Pd4Si3 (Pnma), no spin | r²SCAN | heat of formation: -0.5 eV atom⁻¹